Task: estimate the ωB97M-V//ωB97X-D3(BJ) result for the gas-phase reaction SiH(NH2)⁻ → SiH⁻ + NH2 (remark: not checked against measurements; more diffuse functions might bind the anion more; the ion is at best metastable).
Answer: reaction energy for dissociation at 0 K 3.29 eV

Q: What does ωB97M-V//ωB97X-D3(BJ) give for the gas-phase dissociation SnMe3(dmae)⁺ → SnMe2(dmae) + CH3⁺ (dmae: 2-dimethylaminoethoxo) (remark: not checked against measurements)?
A: The reaction energy for dissociation at 0 K is 5.36 eV.

Task: estimate the ωB97M-V//ωB97X-D3(BJ) result for the gas-phase dissociation SeS⁺ → Se + S⁺ (remark: not checked against measurements).
Answer: reaction energy for dissociation at 0 K 5.04 eV

Q: What does ωB97M-V//ωB97X-D3(BJ) give for the gas-phase dissociation BCl3(AsH3)⁻ (in loosely held pieces) → BCl3⁻ + AsH3 (remark: not checked against measurements)?
A: The reaction energy for dissociation at 0 K is 1.40 eV.